Crystal & Case & Theory & Remark & ε(+1/0) − E_VBM (monoclinic HfO2) [eV] \\
\hline
interstitial H near the monoclinic HfO2(001)/amorphous SiO2 interface & host a-SiO2, depth from interface 1: 6.3 Å, bonded neighbors: 1 O at q = +1, 1 Si at q = -1 & HISS & one site in one model; a metastable level in HSE06; the same calculation in HSE06 missed its lab check & 5.18 \\